First-principles data

Calculations on Sc5CuSe8 [#216] with r2SCAN yield a directionally averaged hole effective mass (harmonic mean) of 0.858 m_e.
With rev-vdW-DF2, we obtain for ordered Sc2Se1.5Te0.25S1.25 [#10] a directionally averaged hole effective mass (harmonic mean) of 0.319 m_e and an enthalpy of mixing ΔH_mix from the R-3m end members Sc4Se3Te3 and Sc4Se3S3 of 21.38 meV/atom.
With PBEsol, we obtain for Zn3HgSSeTe2 [Fmm2] a directionally averaged hole effective mass (harmonic mean) of 0.106 m_e and an enthalpy of mixing ΔH_mix from the P-4m2 end members Zn4SSeTe2 and Hg4SSeTe2 of 6.896 meV/atom.
Calculations on ordered Sn0.75Si0.25STe [#1] with LAK yield a directionally averaged hole effective mass (harmonic mean) of 1.543 m_e and a median photon energy hν for optical transitions of 4.923 eV.
Calculations on BaPbF6 [#148] with r2SCAN (remark: doubtful) yield a directionally averaged hole effective mass (harmonic mean) of 3.477 m_e.
Calculations on Pb2Ta2O7 [#12] with WC yield a directionally averaged hole effective mass (harmonic mean) of 0.806 m_e.
Calculations on a sheet of ZrS2 [R-3m] (2 layers) with rVV10 yield a directionally averaged hole effective mass (harmonic mean) of 0.277 m_e.
With PBEsol, we obtain for Lu3ScC2F4 [#8] (remark: doubtful) a directionally averaged hole effective mass (harmonic mean) of 0.938 m_e.
Calculations on a sheet of PbO [#62] (1 layer) with r2SCAN+rVV10 yield a directionally averaged hole effective mass (harmonic mean) of 0.572 m_e.
With LDA, we obtain for B2CS [#122] a directionally averaged hole effective mass (harmonic mean) of 0.340 m_e.
With WC, we obtain for InAl2P3 [#9] a directionally averaged hole effective mass (harmonic mean) of 0.295 m_e.
Calculations on TeP2O6F2 [#147] with HSE06+D3 (remark: doubtful: two programs disagree under rev-vdW-DF2) yield a directionally averaged hole effective mass (harmonic mean) of 2.691 m_e.
Calculations on Sn3Mg2Se2Te3 [#71] with r2SCAN yield a directionally averaged hole effective mass (harmonic mean) of 0.124 m_e.
Calculations on ordered Ga0.4Al0.6P0.2Sb0.4As0.4 [#5] with LAK yield a directionally averaged hole effective mass (harmonic mean) of 0.238 m_e.
With r2SCAN, we obtain for Na2RaSnSe4 [I-42m] a directionally averaged hole effective mass (harmonic mean) of 1.127 m_e.
With LDA, we obtain for WMo2S3Te3 [#8] a directionally averaged hole effective mass (harmonic mean) of 0.965 m_e.
Calculations on CuAlSeTe [#9] with PBEsol+D3(BJ) yield a directionally averaged hole effective mass (harmonic mean) of 0.295 m_e.
With PBEsol, we obtain for Na2Li2SrP2 [R-3m] (remark: doubtful) a directionally averaged hole effective mass (harmonic mean) of 0.406 m_e.
Calculations on Y2ScAg3S6 [#157] with SCAN+rVV10 yield a directionally averaged hole effective mass (harmonic mean) of 0.855 m_e and an enthalpy of mixing ΔH_mix from the P3m1 end members YAgS2 and ScAgS2 of 7.333 meV/atom.
With r2SCAN+D3(BJ), we obtain for CaMgP2Te3Se3 [#1] (remark: doubtful) a directionally averaged hole effective mass (harmonic mean) of 0.987 m_e.
With r2SCAN, we obtain for ordered Al0.75In0.25As0.25Sb0.75 [#8] a directionally averaged hole effective mass (harmonic mean) of 0.182 m_e, an isotropic shear modulus μ (Hill approximation) of 31.97 GPa, a Hill-averaged Young's modulus of 80.74 GPa, an enthalpy of mixing ΔH_mix from the I-42m end members In4AsSb3 and Al4AsSb3 of 2.826 meV/atom, a Poisson's ratio (Hill) of 0.263 and an empirically estimated Vickers hardness of 4.827 GPa.
With PBEsol, we obtain for Ti4CoIr3As4 [P-43m] a directionally averaged hole effective mass (harmonic mean) of 0.513 m_e, an isotropic shear modulus μ (Hill approximation) of 72.97 GPa, a Hill-averaged Young's modulus of 193.3 GPa, a highest Gamma-point phonon wavenumber of the calculated cell of 316.9 1/cm, an enthalpy of mixing ΔH_mix from the F-43m end members TiIrAs and TiCoAs of 16.42 meV/atom and a Poisson's ratio (Hill) of 0.325.
Calculations on NaYSSe [#160] with PBEsol yield a directionally averaged hole effective mass (harmonic mean) of 0.499 m_e, an isotropic shear modulus μ (Hill approximation) of 28.91 GPa, a Hill-averaged Young's modulus of 71.36 GPa, an elastic stiffness constant C11 of 100.7 GPa and an elastic stiffness constant C12 of 26.77 GPa.
With r2SCAN, we obtain for BaSrSnO4 [Cmc21] (remark: doubtful) a directionally averaged hole effective mass (harmonic mean) of 1.976 m_e.